DFT results

Formula; Symmetry; System; Functional; Remark; Result
trigonal TiVN; P3m1, #156; (112̄0) facet, 5.8 Å film; PBEsol+SOC; -; "average DOS within approximately ±0.2 eV of the Fermi level 0.834 states/eV per atom; maximum atom-resolved spin moment 0.667 μ_B; largest single-atom μ_orb (magnitude) 0.009 μ_B"
monoclinic tritin tetroxide (Sn₃O₄); P2₁/c, #14; W substituting for Sn (6-fold site), 1 in 12; PBEsol; doubtful: the moment doesn't fit the electron count, so bands are partly filled on this k-mesh; "total magnetic moment per cell 0.963 μ_B; maximum atom-resolved spin moment 0.835 μ_B"
monoclinic Cd₂ZnTe₃; Cc, #9; (0 1 0) facet, 20.2 Å film; HSE06; -; "average nearest-neighbor distance ⟨d_NN⟩ 2.704 Å; slab thickness d between the centres of the outermost atoms 18.72 Å; smallest interatomic separation 2.601 Å"
Y2Pd4ZnSi3; P-4m2; neutral Y interstitial, 30-atom cell; HSE06; -; average DOS within approximately ±0.4 eV of the Fermi level 0.343 states/eV per atom
tetragonal BaPtSn₃; I4mm, #107; neutral Pt antisite on the Sn site (9-fold site), 25-atom cell; HSE06; -; average DOS within approximately ±0.4 eV of the Fermi level 0.319 states/eV per atom
trigonal ordered Si₀.₅Sn₀.₅; P3m1, #156; neutral Si vacancy (site 1 of 4), 32-atom cell, Sn-rich; r2SCAN; -; formation energy E_f 1.91 eV
Cd2STe; Pmn21; (100) surface, 6.5 Å film; PBEsol; -; computed E_gap 1.64 eV
trigonal Li₃AcBi₂; P3̄m1, #164; (112̄0) facet, 9.5 Å film; r2SCAN; -; computed E_gap 0.99 eV
monoclinic Hf₃N₂O₃; Cm, #8; Se substituting for N (site 1 of 4), 1 in 8; HSE06; -; "computed E_LUMO − E_HOMO 1.271 eV; total magnetic moment per cell 1 μ_B; maximum atom-resolved spin moment 0.167 μ_B"
tetragonal Fe₂HfF₈; I4̄2m, #121; -; PBEsol; -; "Hill-averaged shear modulus G_H 31.59 GPa; Hill-averaged Young's modulus 87.11 GPa; elastic stiffness c11 146.4 GPa; elastic stiffness c12 94.93 GPa; elastic stiffness c13 101.0 GPa; elastic stiffness c33 211.7 GPa"
orthorhombic Sr₂PdAuIn₄; Amm2, #38; Pt substituting for Pd, 1 in 4; PET-OMat-S (machine-learned potential); -; substitution energy E_sub -0.25 eV
MoPt5Cu4; P4/mmm; -; HSE06; doubtful: it includes the strain energy of another functional's geometry; heat of formation -0.23 eV per atom
tetragonal HfZrAu₂Ge₄; P4mm, #99; Al substituting for Ge (next to 4 Au and 4 Hf), 1 in 16; vdW-DF3-opt1; -; average DOS within approximately ±0.4 eV of the Fermi level 0.429 states/eV per atom
In3As2Sb; P-3m1; neutral As-on-In antisite (next to 6 As), 24-atom cell, from the pure elements; PBEsol; doubtful; formation energy E_f 0.45 eV
orthorhombic TiCoAl; Cmcm, #63; neutral Ti antisite on the Al site, 36-atom cell; r2SCAN; -; "average outward relaxation of the first-neighbor shell around the defect -0.012 Å; maximum host-atom displacement 0.135 Å"
InBiO₂; -; film with its surfaces parallel to the (101̄0) planes, about 9 Å thick (on the ordered crystal's own axes); rev-vdW-DF2; doubtful; workfunction 4.46 eV